Calculated properties

LDA gives a (010)-oriented Ti2N2O surface [Cmc21] (12.0 Å thin film) (remark: doubtful: it includes the strain energy of another functional's geometry) a surface energy per unit area of 1.57 J/m2.

PBEsol predicts that a (11-20)-oriented AlGaMgO4 surface [R3m] (4.7 Å thin film) has a surface energy per unit area of 0.95 J/m2.

PET-OMat-S+D3(BJ) (machine-learned potential) gives InSbSTe2 [R3m] (remark: doubtful: the cell is unstable against strain in DFT) a K0 of 40 GPa.

LDA gives Al3GaAs3Sb [Pm] (remark: doubtful: it includes the strain energy of another functional's geometry) an energy of mixing ΔE_mix (reference states: Al4As3Sb and Ga4As3Sb, both in space group Pmm2) of 2.332 meV/atom.